## As4 Fe1 [C222_1, orthorhombic], missing As atom, site 8c at 0.22 0.48 0.7
r2SCAN with HSE06 band edges results
E(-2/-3) - E_VBM: 1.22 eV
E_CBM - E(-2/-3): 0.27 eV

## tetragonal thallium monoselenide [I4/mcm, tetragonal]
HSE06 + SOC results
intrinsic Seebeck coefficient along the a axis at 300 K: -93 μV K⁻¹

## double perovskite NaPr2IrO6
r²SCAN results
magnitude of the Ir quadrupole coupling constant: 565 MHz
Ir NQR frequency ν_NQR (highest line): 284 MHz

## Ag1 Au2 Sn6 [C2/m, monoclinic], 197Au nuclear gamma resonance (NGR) spectrum
r²SCAN results
electric quadrupole splitting at the gold nucleus: 0.21 mm/s
principal EFG component V_zz at the Au site: 1.93 ×10²¹ V/m²
EFG asymmetry (Au): 0.43